DFT results

Sc4SbAsS2 (R-3m, #166), superlattice period 1 + 1
functional: optB88-vdW
density of states within about 0.4 eV of the Fermi energy: 0.455 states/eV per atom